triclinic ordered Ta1.5Nb0.5O5 [P1] | r2SCAN meta-GGA (remark: doubtful: it includes the strain energy of another functional's geometry) | energy of mixing from Nb2O5 and Ta2O5 in the C2/c structure: 0.824 meV/atom